Simulation summary

Formula	Space group	System	Functional	Remark	Result
bixbyite indium oxide	-	Mg–Ge defect pair (Mg_In–Ge_In), charge +1, spin 1/2, on the In site with 6 O at a mean 2.18 Å and the In site with 6 O at a mean 2.19 Å, about C1 symmetry, nucleus: In with 5 O at 2.09 to 2.19 Å, 2.6 Å from the atom with the most spin	hybrid DFT (HSE06)	a lower, rearranged state exists	indium-115 quadrupole coupling constant eQV_zz/h -137 MHz; nuclear quadrupole coupling asymmetry η 0.36; Voronoi spin population of the atom -0.004 electrons; local s-channel spin population (PAW-sphere projection) -0.007 electrons; Np↑ − Np↓ in the atom's PAW sphere -0.006 electrons; d-orbital spin population in the atom's PAW sphere 0.006 electrons
IGZO	P2/m, no. 10	substitutional Co on the Ga site, Ga and Zn ordered in rows, charge -1, spin 3/2, about Cs symmetry, nucleus: In with 6 O at 2.15 to 2.22 Å, 3.6 Å from the atom with the most spin, mean of 2 alike	PBEsol on HSE06 geometries	-	indium-115 quadrupole coupling constant eQV_zz/h 153 MHz; Voronoi spin population of the atom 0.002 electrons